When a freestanding (111)-oriented nonpolar Pbcn ZrO2 thin film with a thickness of 5 cation layers (top and bottom surfaces each with 2 O swapped for as many NH per 48 Å², Miller indices of the 5.0 × 5.6 × 5.2 Å cell) is calculated with r2SCAN+rVV10 (remark: not checked against measurements; the Pbcn crystal isn't quite a minimum; it may have no barrier to the lower form; only metastable), the mean bond length in cation layer 1 (counted from the surface, mean of both faces) is 2.087 Å, the mean bond length in cation layer 2 (counted from the surface, mean of both faces) is 2.104 Å and the mean bond length in cation layer 3 (counted from the surface, mean of both faces) is 2.099 Å.
When a freestanding HfO2 membrane with (112) faces and 8 cation layers, derived from the tetragonal P42/nmc polymorph (Miller indices referred to a 3.6 × 3.6 × 5.2 Å cell, 5 H2O adsorbed per 36 Å² surface cell on each side) is calculated with r2SCAN+rVV10 (remark: not checked against measurements; the film left that phase as it relaxed, and what it became depends on the search), the mean bond length in cation layer 1 (counted from the surface, mean of both faces) is 2.124 Å, the mean bond length in cation layer 2 (counted from the surface, mean of both faces) is 2.120 Å, the mean bond length in cation layer 3 (counted from the surface, mean of both faces) is 2.128 Å and the mean bond length in cation layer 4 (counted from the surface, mean of both faces) is 2.127 Å.
We ran r2SCAN+rVV10 on a free-standing (010) slab of polar orthorhombic (Pca21) Hf0.5Zr0.5O2 with 6 cation layers (P ∥ c, alternating Hf/Zr planes, 2 HCl(ads)/27 Å² on each face) (remark: not checked against measurements) and found that its mean bond length in cation layer 1 (counted from the surface, mean of both faces) is 2.216 Å, its mean bond length in cation layer 2 (counted from the surface, mean of both faces) is 2.138 Å and its mean bond length in cation layer 3 (counted from the surface, mean of both faces) is 2.141 Å.